First-principles data

r²SCAN+rVV10 run on orthorhombic F5 Nb1 O2 [Imm2] finished: volume = 15.1 Å³ per atom
r²SCAN run on tetragonal Ba1 Mg1 Rh1 Si1 [P4/nmm] finished: volume = 27.4 Å³ per atom
r²SCAN run on Cs2Si(OH)6 [R-3] finished: volume = 12.5 Å³ per atom
r²SCAN run on tetragonal Ag1 In2 Mg3 [P4/mmm] finished: volume = 21.2 Å³ per atom
r²SCAN run on rhombohedral Ge7 Mg1 Rh3 [R-3c] finished: volume = 16.5 Å³ per atom
r²SCAN+U run on RbMo(SO4)2 [P-3] finished: volume = 14.8 Å³ per atom
r²SCAN run on tetragonal Bi3 La2 Mg1 Rh4 [P-4m2] finished: volume = 22.5 Å³ per atom
r²SCAN run on tetragonal Fe1 Nb2 Pt9 [P4/mmm] finished: volume = 15.4 Å³ per atom
r²SCAN run on La5Pd2Al [I4/mcm] finished: volume = 29.0 Å³ per atom
r²SCAN+U run on tetragonal Ca1 O6 Ta1 W1 [P42nm] finished: volume = 12.5 Å³ per atom
r²SCAN run on K5AlW6O22 [C2] finished: volume = 15.4 Å³ per atom
r²SCAN run on Sb6O13 [Imm2] finished: volume = 14.4 Å³ per atom
r²SCAN run on hexagonal As2 Ba2 Cu1 Ni1 [P-6m2] finished: volume = 24.5 Å³ per atom
r²SCAN+U run on monoclinic Ag1 Cl6 Pu1 Tl2 [P21/c] finished: volume = 29.4 Å³ per atom
r²SCAN+U run on triclinic Mg1 Ni1 O8 P2 Sr1 [P-1] finished: volume = 11.7 Å³ per atom
r²SCAN run on orthorhombic B6 Cr2 Pa1 [Immm] finished: volume = 9.1 Å³ per atom